First-principles data

Task: estimate the PBEsol at r2SCAN's lattice result for a vacancy–H defect pair (V<sub>Sb</sub>–H<sub>i</sub>) in GaSb (charge 0, Cs symmetry).
Answer: bond length r(H–Ga) at the defect centre (64-site cell, one-point Brillouin-zone sampling) 1.591 angstrom